First-principles data

SiMe(N1CCC1)3, 120 °C | B3LYP-D3(BJ) | transition-structure energy on the oxide substrate: -0.01 eV | reaction energy (oxide surface): -0.75 eV
methyltris(dimethylamino)silane (150 °C) | B3LYP-D3(BJ) | transition-structure energy on the oxide substrate: 0.36 eV | reaction energy (oxide surface): -0.87 eV
SiH2Cl(SMe), 300 °C | Our DFT code (PBE-D3) | transition-structure energy on the oxide substrate: 0.53 eV | reaction energy (oxide surface): -0.22 eV | log10 of the selectivity toward oxide: -4.35 | log10 of the dose required to coat the hole (Pa·s): 2.91
SiHCl2(NHMe), 150 °C | Our DFT code (PBE-D3) | transition-structure energy on the oxide substrate: 0.31 eV | reaction energy (oxide surface): -0.30 eV | log10 of the selectivity toward oxide: -6.23 | log₁₀ of the coated fraction of the slower-reacting surface: -4.39
Si(C(C(F)(F)F)(C(F)(F)F)C(F)(F)F)Cl3, 300 °C | B3LYP-D3(BJ) | transition-structure energy on the oxide substrate: 1.05 eV | reaction energy (oxide surface): -0.66 eV
SiHF$_2$–N(C(C)(C)C)C(C)(C)C (T = 200 °C) | Our DFT code (PBE-D3) | transition-structure energy on the oxide substrate: 0.05 eV | reaction energy (oxide surface): -0.98 eV
B(OMe)(NMe2)2, 400 °C | PySCF (B3LYP, small basis) | transition-structure energy on the oxide substrate: 0.61 eV | reaction energy (oxide surface): -0.62 eV | log10 of the selectivity toward oxide: 3.65 | log10 of the dose required to coat the hole (Pa·s): 7.18 | log₁₀ of the coated fraction of the slower-reacting surface: -3.17
SiH2Cl2, 100 °C | Our DFT code (PBE-D3) | transition-structure energy on the oxide substrate: 0.39 eV | reaction energy (oxide surface): -0.26 eV | log10 of the selectivity toward oxide: -6.06 | log10 of the dose required to coat the hole (Pa·s): 1.44
SiMe3(NH2), 200 °C | B3LYP-D3(BJ) | transition-structure energy on the oxide substrate: 0.54 eV | reaction energy (oxide surface): -0.88 eV